{"formula": "Ge2SiN4", "sg": "#9", "case": "(100) biaxial strain, ε = +1.5%", "xc": "GGA-PBEsol", "electron band mass [m_e]": 0.29}